First-principles data

[DFT-PBEsol] Hf4C2AsTe (P-6m2): volume per atom = 16.2 Å³ per atom